{"formula": "Si on C's site near the interface of SiO2 on the polar faces of 4H-SiC", "case": "5.8 Å into the 4H-SiC from interface 2, the C face, (000-1), of 4H-SiC against SiO2, at a site bonded to 4 Si", "xc": "TASK", "remark": "one site in one model; one charge is only metastable; the same calculation in HSE06 missed its lab check", "ε(+2/+1) − E_VBM, 4H-SiC [eV]": -0.36}